Calculated properties

Compound  Symmetry  Case  Functional  Result
gold tin telluride AuSn₂Te₃  No. 71  -  HSE06  electronic density of states near the Fermi level (within about 0.2 eV) 0.330 states/eV per atom
FeSr₂O₃H  No. 71  -  PBEsol  electronic density of states near the Fermi level (within about 0.2 eV) 0.556 states/eV per atom; electron spin polarization in an energy window around EF -77.03 %; highest spin moment of any atom 1.781 Bohr magnetons
tantalum nickel oxide Ta₃NiO₈  No. 8  -  LDA  net spin moment 0.15 μB/atom
C₁₁H₇N  No. 4  (001)-plane biaxial strain: +0.75%  PET-MAD-S 1.6+D3(BJ) (machine-learned potential)  ΔE vs. the undeformed cell 0.049 meV atom⁻¹; average in-plane stress (tensile positive) 0.127 GPa